the aqueous equilibrium [Ti(C6H4O2)2(H2O)2] ⇌ [Ti(C6H4O2)2(OH)(H2O)]⁻ + H⁺, ligand, in any protonation state: catecholate by LC-ωPBE-D3(BJ)/SMD//B3LYP-D4 with no outer waters and a literature proton hydration energy (remark: the same calculation in ωB97M-V/SMD missed its lab check; the method's mean absolute error on like measurements is 4.1 log units) => acid ionization constant (pK_a) at 25 °C 2.3
acid dissociation [Cd(C2HO4)(H2O)5]⁺(aq) ⇌ [Cd(C2O4)(H2O)4](aq) + H2O + H⁺(aq), ligand, in any protonation state: oxalate by DLPNO-CCSD(T)/CBS//B3LYP-D4 plus ωB97M-V/SMD solvation with no outer waters and a literature proton hydration energy (remark: the same calculation in ωB97M-V/SMD missed its lab check; the method's mean absolute error on like measurements is 4.4 log units) => acid ionization constant (pK_a) at 25 °C 0.3
reaction [Y(C6H5O2)(H2O)6]²⁺ ⇌ [Y(C6H4O2)(H2O)6]⁺ + H⁺ in aqueous solution, ligand, in any protonation state: catecholate by r²SCAN-D4/SMD//B3LYP-D4 with 12 explicit outer waters (remark: the same calculation in ωB97M-V/SMD missed its lab check; the method's mean absolute error on like measurements is 2.6 log units) => acid ionization constant (pK_a) at 25 °C 2.8
aqueous-phase deprotonation step [Co(C6H5O7)(H2O)3] → [Co(C6H4O7)(H2O)3]⁻ + H⁺, ligand, in any protonation state: citrate by r²SCAN-D4/SMD//B3LYP-D4 with no outer waters and a literature proton hydration energy (remark: the same calculation in ωB97M-V/SMD missed its lab check; the method's mean absolute error on like measurements is 4.0 log units) => acid ionization constant (pK_a) at 25 °C 7.1
aqueous equilibrium [Co(C10H12N2O8)(H2O)]²⁻ ⇌ [Co(C10H12N2O8)(OH)]³⁻ + H⁺, ligand, in any protonation state: ethylenediaminetetraacetate by LC-ωPBE-D3(BJ)/SMD//B3LYP-D4 with no outer waters and a literature proton hydration energy (remark: the same calculation in ωB97M-V/SMD missed its lab check; the method's mean absolute error on like measurements is 4.1 log units) => acid ionization constant (pK_a) at 25 °C 18.9
formation of [Y(C4H4O6)(H2O)5]⁺(aq) from [Y(C4H5O6)(H2O)6]²⁺(aq) with release of H⁺ and H2O into solution, ligand, in any protonation state: L-tartrate by r²SCAN-D4/SMD//B3LYP-D4 with 12 explicit outer waters (remark: the same calculation in ωB97M-V/SMD missed its lab check; the method's mean absolute error on like measurements is 2.6 log units) => acid ionization constant (pK_a) at 25 °C -1.4
aqueous equilibrium [Bi(C2H8NO)(OH)(H2O)5]³⁺ ⇌ [Bi(C2H7NO)(OH)(H2O)3]²⁺ + 2 H2O + H⁺, ligand, in any protonation state: ethanolamine by r²SCAN-D4/SMD//B3LYP-D4 with no outer waters and a literature proton hydration energy (remark: the same calculation in ωB97M-V/SMD missed its lab check; the method's mean absolute error on like measurements is 4.0 log units) => acid ionization constant (pK_a) at 25 °C -2.8
the aqueous equilibrium [Ru(C5H7O2)(H2O)4]⁺ ⇌ [Ru(C5H7O2)(OH)(H2O)3] + H⁺, ligand, in any protonation state: acetylacetonate by r²SCAN-D4/SMD//B3LYP-D4 with no outer waters and a literature proton hydration energy (remark: the same calculation in ωB97M-V/SMD missed its lab check; the method's mean absolute error on like measurements is 4.0 log units; a structure keeps a stray imaginary mode) => acid ionization constant (pK_a) at 25 °C 10.4
formation of [Hf(C6H4O2)(OH)(H2O)4]⁺(aq) from [Hf(C6H4O2)(H2O)6]²⁺(aq) with release of H⁺ and H2O into solution, ligand, in any protonation state: catecholate by PBE0-D3(BJ)/SMD//B3LYP-D4 with no outer waters and a literature proton hydration energy (remark: the same calculation in ωB97M-V/SMD missed its lab check; the method's mean absolute error on like measurements is 4.1 log units) => acid ionization constant (pK_a) at 25 °C -2.9
dissociation of [Au(C2O4)(H2O)2]⁺ into [Au(C2O4)(OH)(H2O)] and H⁺ in aqueous solution, ligand, in any protonation state: oxalate by DLPNO-CCSD(T)/CBS//B3LYP-D4 plus ωB97M-V/SMD solvation with no outer waters and a literature proton hydration energy (remark: the same calculation in ωB97M-V/SMD missed its lab check; the method's mean absolute error on like measurements is 4.4 log units) => acid ionization constant (pK_a) at 25 °C -6.5
the aqueous equilibrium [La(NH2OH)(H2O)7]³⁺ ⇌ [La(NH2OH)(OH)(H2O)6]²⁺ + H⁺, ligand, in any protonation state: hydroxylamine by r²SCAN-D4/SMD//B3LYP-D4 with 12 explicit outer waters (remark: the same calculation in ωB97M-V/SMD missed its lab check; the method's mean absolute error on like measurements is 2.6 log units) => acid ionization constant (pK_a) at 25 °C 7.0
aqueous-phase deprotonation step [WO2(C2H4NO2)(C2H5NO2)(OH)] → [WO3(C2H4NO2)(C2H5NO2)]⁻ + H⁺, ligand, in any protonation state: glycinate by ωB97M-V/C-PCM//B3LYP-D4 with no outer waters and a literature proton hydration energy (remark: the same calculation in ωB97M-V/SMD missed its lab check) => acid ionization constant (pK_a) at 25 °C 5.3
acid dissociation [CeF3(H2O)5]⁺(aq) ⇌ [CeF3(OH)(H2O)3](aq) + H2O + H⁺(aq) by ωB97M-V/SMD//B3LYP-D4 with 12 explicit outer waters (remark: this method missed its lab check; the method's mean absolute error on like measurements is 1.6 log units) => acid ionization constant (pK_a) at 25 °C 4.3, ΔrG° at 25 °C 24.7 kJ mol⁻¹
H⁺ release from [Sn(C2H8NO)(OH)(H2O)3]²⁺ yielding [Sn(C2H7NO)(OH)(H2O)]⁺ + 2 H2O in water, ligand, in any protonation state: ethanolamine by r²SCAN-D4/SMD//B3LYP-D4 with no outer waters and a literature proton hydration energy (remark: the same calculation in ωB97M-V/SMD missed its lab check; the method's mean absolute error on like measurements is 4.0 log units) => acid ionization constant (pK_a) at 25 °C 0.0
aqueous-phase deprotonation step [Fe(C3H2O4)(H2O)4] → [Fe(C3H2O4)(OH)(H2O)3]⁻ + H⁺, ligand, in any protonation state: malonate by ωB97M-V/SMD//B3LYP-D4 with 12 explicit outer waters (remark: this method missed its lab check; the method's mean absolute error on like measurements is 1.6 log units) => acid ionization constant (pK_a) at 25 °C 9.6, ΔrG° at 25 °C 54.8 kJ mol⁻¹
reaction [Sc(C2HO4)(H2O)5]²⁺ ⇌ [Sc(C2O4)(H2O)5]⁺ + H⁺ in aqueous solution, ligand, in any protonation state: oxalate by DLPNO-CCSD(T)/CBS//B3LYP-D4 plus ωB97M-V/SMD solvation with no outer waters and a literature proton hydration energy (remark: the same calculation in ωB97M-V/SMD missed its lab check; the method's mean absolute error on like measurements is 4.4 log units) => acid ionization constant (pK_a) at 25 °C -5.0
reaction [Cu(C2H3N3)2(H2O)3]²⁺ ⇌ [Cu(C2H2N3)(C2H3N3)(H2O)3]⁺ + H⁺ in aqueous solution, ligand, in any protonation state: 1,2,4-triazole by ωB97M-V/SMD//B3LYP-D4 with 12 explicit outer waters (remark: this method missed its lab check; the method's mean absolute error on like measurements is 1.6 log units) => acid ionization constant (pK_a) at 25 °C 4.4, ΔrG° at 25 °C 24.9 kJ mol⁻¹
the aqueous equilibrium [Sb(HO2)(OH)5]⁻ ⇌ [Sb(O2)(OH)5]²⁻ + H⁺, ligand, in any protonation state: peroxide by DLPNO-CCSD(T)/CBS//B3LYP-D4 plus ωB97M-V/SMD solvation with no outer waters and a literature proton hydration energy (remark: the same calculation in ωB97M-V/SMD missed its lab check; the method's mean absolute error on like measurements is 4.4 log units) => acid ionization constant (pK_a) at 25 °C 19.6
reaction [Zr(C3H3O4)(OH)(H2O)4]²⁺ ⇌ [Zr(C3H2O4)(OH)(H2O)4]⁺ + H⁺ in aqueous solution, ligand, in any protonation state: malonate by r²SCAN-D4/SMD//B3LYP-D4 with no outer waters and a literature proton hydration energy (remark: the same calculation in ωB97M-V/SMD missed its lab check; the method's mean absolute error on like measurements is 4.0 log units) => acid ionization constant (pK_a) at 25 °C -4.8
dissociation of [Mg(C4H5O6)(H2O)5]⁺ into [Mg(C4H4O6)(H2O)5] and H⁺ in aqueous solution, ligand, in any protonation state: L-tartrate by ωB97M-V/C-PCM//B3LYP-D4 with no outer waters and a literature proton hydration energy (remark: the same calculation in ωB97M-V/SMD missed its lab check) => acid ionization constant (pK_a) at 25 °C -0.3
dissociation of [ScF2(H2O)4]⁺ into [ScF2(OH)(H2O)3] and H⁺ in aqueous solution by ωB97M-V/C-PCM//B3LYP-D4 with no outer waters and a literature proton hydration energy (remark: the same calculation in ωB97M-V/SMD missed its lab check) => acid ionization constant (pK_a) at 25 °C 2.5
[Mg(C6H5O7)(H2O)3]⁻ = [Mg(C6H5O7)(OH)(H2O)2]²⁻ + H⁺ (aqueous), ligand, in any protonation state: citrate by PBE0-D3(BJ)/SMD//B3LYP-D4 with no outer waters and a literature proton hydration energy (remark: the same calculation in ωB97M-V/SMD missed its lab check; the method's mean absolute error on like measurements is 4.1 log units) => acid ionization constant (pK_a) at 25 °C 16.3
reaction [Co(C2H4NO2)(H2O)4]²⁺ ⇌ [Co(C2H4NO2)(OH)(H2O)3]⁺ + H⁺ in aqueous solution, ligand, in any protonation state: glycinate by r²SCAN-D4/SMD//B3LYP-D4 with 12 explicit outer waters (remark: the same calculation in ωB97M-V/SMD missed its lab check; the method's mean absolute error on like measurements is 2.6 log units) => acid ionization constant (pK_a) at 25 °C 6.1
conversion of [Sn(C6H6O7)(OH)2(H2O)2] to [Sn(C6H5O7)(OH)2(H2O)]⁻ in water by H⁺ dissociation coupled with H2O elimination, ligand, in any protonation state: citrate by ωB97M-V/C-PCM//B3LYP-D4 with no outer waters and a literature proton hydration energy (remark: the same calculation in ωB97M-V/SMD missed its lab check) => acid ionization constant (pK_a) at 25 °C -5.4